{"compound": "WAcN3", "space_group": "#161", "method": "DFT (r2SCAN)", "quadrupole coupling size (N) [MHz]": 0.560, "highest NQR line (N) [MHz]": 0.497}
{"compound": "InZr3N", "space_group": "#12", "method": "DFT (r2SCAN)", "electrons per atom (filled shells, N 2p)": 4.0, "band centre from the Fermi level (filled shells, N 2p) [eV]": -4.99}
{"compound": "RhZrSc4", "space_group": "#123", "method": "DFT (r2SCAN)", "mean Bader charge (Sc) [e]": 0.92, "mean Bader charge (Zr) [e]": -1.38, "mean Bader charge (Rh) [e]": -2.29}
{"compound": "Ca3Cs4F10", "space_group": "#139", "method": "hybrid DFT (HSE06)", "calculated band gap [eV]": 8.41}
{"compound": "Zn2Pd3Y", "space_group": "#194", "method": "DFT (r2SCAN)", "colour CIELAB (L*)": 76, "colour CIELAB (a*)": -2, "colour CIELAB (b*)": 9, "colour CIELAB (C*)": 9}
{"compound": "PdYb3", "space_group": "#62", "method": "DFT (r2SCAN)", "calculated band gap with spin-orbit coupling [eV]": 0.00}
{"compound": "Sr2Cu3AgGa4", "space_group": "P-4m2", "method": "DFT (r2SCAN)", "formation energy [eV per atom]": -0.30}
{"compound": "Tl2MgBr8", "space_group": "C2/c", "method": "r2SCAN+rVV10", "mean Bader charge (Tl) [e]": 1.08, "mean Bader charge (Mg) [e]": 1.71, "mean Bader charge (Br) [e]": -0.48}